{"compound": "wurtzite AlN", "space_group": "P63mc", "system": "B on Al's site next to Ge on Al's site, charge 0, spin 1/2, about C1 symmetry, nucleus: Al with 4 N at 1.88 to 1.90 Å, 6.12 Å from the atom with the most spin", "method": "PBEsol on HSE06 geometries", "remark": "this charge is never the stable one; rough, as it's sensitive to the k-mesh; the isotropic part lacks core polarization", "isotropic ²⁷Al hyperfine coupling a [MHz]": 48.0, "axial ²⁷Al hyperfine coupling b (A∥ = a + 2b) [MHz]": 1.27}
{"compound": "sapphire (Al2O3)", "system": "Rh_i defect, charge 0, spin 1/2, about C1 symmetry, nucleus: Al with 6 O at 1.85 to 1.97 Å, 3.99 Å from the atom with the most spin", "method": "r2SCAN on HSE06 geometries", "remark": "the isotropic part lacks core polarization", "isotropic ²⁷Al hyperfine coupling a [MHz]": 16.7, "axial ²⁷Al hyperfine coupling b (A∥ = a + 2b) [MHz]": 1.37}